DFT results

Calculations on FeOF (P31m) with r2SCAN+U yield a largest atomic magnetic moment of 3.89 Bohr magnetons, a spontaneous magnetization of 0.60 T and an energy change from FM to the most stable non-FM ordering of -232.5 meV per magnetic atom. In experiments on FeOF (tetragonal, P42/mnm), the ordered moment is 4.8 μB (for Fe, neutron diffraction).

With HSE, we obtain for the mercury aluminum fluoride HgAlF5 (Immm) a computed lowest direct bandgap of 5.10 eV.

Calculations on CaBe2(BO3)2 (Fddd) with r²SCAN yield a crystal density of 2.73 g/cc, a ΔE vs. competing phases of 79 meV/atom and an atomisation energy per atom of 6.43 eV atom⁻¹.

With HSE, we obtain for RbBiP2S6 (P21) a computed lowest direct bandgap of 3.20 eV.

With HSE, we obtain for GdCmO3 (P-3m1) a computed electronic band gap of 4.69 eV.

With r2SCAN+rVV10, we obtain for the cesium lutetium sulfide CsLuS2 (P63/mmc) a ΔEf of -2.13 eV atom⁻¹.

With GGA-PBE, we obtain for bismuth triiodide (P6322) a net magnetization of 0.00 μB per atom.

With r2SCAN+U, we obtain for triclinic FeVO4 (P-1) a G-modulus of 43 GPa and a Young's modulus E of 113 GPa.

Calculations on Mg2BN2Br (C2/c) with r2SCANh yield a ΔEf of -1.28 eV atom⁻¹.

Calculations on the copper tantalum molybdenum sulfide CuTaMo2S6 (P63/mcm) with r2SCAN+rVV10 yield a net magnetization of 0.00 μB per atom.

Calculations on CdZnPN3 (Cc) with HSEsol yield a ΔEf of -0.40 eV atom⁻¹.

With r2SCAN+rVV10, we obtain for C17F4 (P3m1) a ΔEf of -0.47 eV atom⁻¹.